First-principles data

Calculations on Pb$_{4}$S$_{2}$TeSe (Pm) with HSE06 hybrid DFT yield a theoretical smallest direct gap of 1.062 eV.